Task: estimate the DFT (LDA) result for Ge$_{8}$SiC (space group Imm2).
Answer: V/N 19.2 Å³/atom

Q: What does GLLB-SC give for Si$_{2}$GeO$_{6}$ (space group C2)?
A: The electron effective mass m* is 0.60 m0.

Q: What does DFT-PBE give for ordered Hf$_{0.75}$Zr$_{0.25}$O$_{2}$ (space group P$\bar{4}$2m) (-1.5% (001) biaxial strain)?
A: The E$_{strain}$ is 8.990 meV/atom and the ⟨σ$_{∥}$⟩ (tension positive) is -8.532 GPa.

Q: What does DFT (r2SCAN) give for HfGeSi2O8 (space group Immm) (on the lattice of HfSnSi2O8)?
A: The electron effective mass m* is 0.34 m0.

Task: estimate the DFT-PBEsol result for La$_{2}$S$_{2}$Te (space group I4/mmm) (remark: doubtful).
Answer: ⟨ε$_{∞}$⟩ 9.427 and long-wavelength refractive index n$_{∞}$ averaged over polarisation directions 3.070

Task: estimate the PBE+D3(BJ) result for ordered Ta$_{0.25}$Nb$_{0.75}$SSe (space group P3m1) (+1.2% (0001) biaxial strain).
Answer: E$_{strain}$ 3.617 meV/atom and ⟨σ$_{∥}$⟩ (tension positive) 2.487 GPa

Task: estimate the DFT (r2SCAN) result for Zr3C2 (space group P63/mmc).
Answer: V/N 15.9 Å³/atom

Q: What does rev-vdW-DF2 give for YbGePCl (space group R3m) (+0.8% (0001) biaxial strain) (remark: 4f levels left out)?
A: The calculated minimum vertical band gap is 1.219 eV.

Q: What does rigid-ion Morse (force field) give for BaSrTi2O6 (space group Pm) (+2.4% biaxial strain in the (100) plane) (remark: doubtful)?
A: The V/N is 12.7 Å³/atom.

Task: estimate the PET-OMat-S (machine-learned potential) result for LuVHg (space group I4mm) (remark: not the ground state; without LO-TO splitting).
Answer: highest phonon wavenumber at q = 0 (without LO–TO splitting) 155 cm^-1

Task: estimate the MACE-MPA-0 (machine-learned potential) result for PtNiSi$_{4}$ (space group R$\bar{3}$m).
Answer: V/N 15.0 Å³/atom

Q: What does HSE06@PBE give for trigonal Zn3SSeTe (space group #156) (-0.75% equibiaxial strain in (0001))?
A: The calculated E$_{g}$ is 1.08 eV.